First-principles data

Within transition-state theory on rev-vdW-DF2//r2SCAN+rVV10, the reaction O-H* + HfCl4 → O-HfCl3* + HCl at a full inhibitor layer of (dimethylamino)trimethylsilane (bound by SiMe3(NMe2) + H* → SiC3H9* + C2H7N; 3.1 per nm²), less one molecule per cell, on hydroxylated monoclinic HfO2(-111), with 2.3 terminal OH and 2.3 bridging OH per nm² (1.31 nm² cell, gas at 10 Pa) (remark: not checked against measurements; from a constrained structure, not a true saddle; the reference layer relaxed to a lower form; with estimated vibrations) is found to have an activation energy of the reaction from the adsorbed state, from the local Arrhenius slope at 250 °C of 1.32 eV, a log10 of the first-order rate constant for reaction of the adsorbed species, in s⁻¹, at 250 °C of 1.0 and a base-10 logarithm of the reactive sticking coefficient, 250 °C of -0.2.
Within transition-state theory on rev-vdW-DF2//r2SCAN+rVV10, the reaction ZrCp(NMe2)3 → Zr(C5H5)(NMe2)2* + NMe2* (ZrCp(NMe2)3 = (cyclopentadienyl)tris(dimethylamido)zirconium) at a full inhibitor layer of butanethiol (bound by BuSH → C4H9S* + ½ H2; 6.1 per nm²), less one molecule per cell, on clean (110) surface of tungsten (1.48 nm² supercell, gas pressure 10 Pa) (remark: not checked against measurements; a surface atom is drawn up, over an unknown barrier; from a constrained structure, not a true saddle; the reference layer relaxed to a lower form; with estimated vibrations) is found to have a log10 of the first-order rate constant for reaction of the adsorbed species, in s⁻¹, at 250 °C of -55.0.